First-principles data

When Th$_3$O$_4$Br$_4$ (C2/m) is calculated with r2SCAN, the total (electronic + ionic) dielectric constant is 12.5. When orthorhombic Nd$_2$TiO$_5$ is calculated with r2SCAN, the total (electronic + ionic) dielectric constant is 17.1. We ran r2SCAN on ThFe4P12 (Im-3) and found that its total (electronic + ionic) dielectric constant is 35.2. When TiO$_2$ (Pmmn) is calculated with r2SCAN+D4, the total (electronic + ionic) dielectric constant is 29.3. Experimentally, TiO2 (phase not stated) has a static permittivity of 85 (at 1 MHz). We ran r2SCAN on La2BeO4 (Pnma) and found that its total (electronic + ionic) dielectric constant is 20.5. When HoBiCd$_2$O$_6$ (R3) is calculated with PBEsol, the total (electronic + ionic) dielectric constant is 17.1. When VO$_2$F (Pna2$_1$) is calculated with r2SCAN+rVV10, the total (electronic + ionic) dielectric constant is 30.0. When ThTe$_2$ (Fm$\bar{3}$m) is calculated with HSE06, the total (electronic + ionic) dielectric constant is 20.4. When ScVO4 (P2/c) is calculated with r2SCAN+rVV10, the total (electronic + ionic) dielectric constant is 36.0. We ran r2SCAN+rVV10 on Pb$_3$Te$_2$I$_2$ (R$\bar{3}$m) and found that its total (electronic + ionic) dielectric constant is 54.3. When Ca2TiGeO6 (P21/c) is calculated with r2SCAN, the total (electronic + ionic) dielectric constant is 79.3. We ran r2SCAN+rVV10 on CsPbBiS$_3$ (P2$_1$/m) and found that its total (electronic + ionic) dielectric constant is 52.3. When ordered LiSb$_{0.5}$As$_{0.5}$ (P2$_1$2$_1$2$_1$) is calculated with r2SCAN, the total (electronic + ionic) dielectric constant is 19.1. We ran r2SCAN on LiTl2GaF6 (Fm-3m) and found that its total (electronic + ionic) dielectric constant is 23.2. We ran r2SCAN+rVV10 on Rb$_2$LiCl$_3$ (P4/nmm) and found that its total (electronic + ionic) dielectric constant is 16.5. We ran r2SCAN+rVV10 on TeSeO$_4$ (P2$_1$) and found that its total (electronic + ionic) dielectric constant is 27.0.